DFT results

ωB97X-D3(BJ) predicts that gaseous Cr(C2H4)(CO)4⁻ (doublet, anion of: tetracarbonyl(ethylene)chromium) has a lowest Hirshfeld spin population on one carbonyl ligand of -0.02 and a highest Hirshfeld spin population on one carbonyl ligand of 0.22.